First-principles data

Ba3La4Se9 (space group R3); PBEsol (remark: without LO-TO splitting); top optical phonon 212 cm-1
CSi5 (space group Imm2); r2SCAN; volume 16.3 Å³/atom
PtO2 (space group P63mc), -1% biaxial strain in the (0001) plane; r²SCAN+D3(BJ); energy relative to the unstrained cell 3.518 meV/atom; mean in-plane stress, positive in tension -4.600 GPa
Mg-Sc-Au compound MgScAu2 (space group P63/mmc); r2SCAN; density of states within about 0.2 eV of the Fermi level 0.613 states/eV per atom; energy relative to the Fm-3m structure 47.31 meV/atom
ordered Ta5Mo0.5W0.5 (space group C2/m); HSE06; density of states within about 0.4 eV of the Fermi level 0.905 states/eV per atom
Co3Ge2 (space group R-3m); r²SCAN+rVV10; energy of formation -0.04 eV/atom
Ti-W-In compound Ti2WIn (space group P4/mmm), uniaxially strained by +2% along [110]; r2SCAN (remark: without LO-TO splitting); top optical phonon 293 cm-1
ordered Sc0.5Al0.5N (space group C2/m); DD-r²SCANH; calculated smallest direct gap 2.964 eV